Calculated properties

## SeZn (R$\bar{3}$m, #166)
rev-vdW-DF2 results
ΔH$_f$: -0.5 eV atom⁻¹
expt.: SeZn (F-43m): formation enthalpy = -163 kJ/mol (298 K)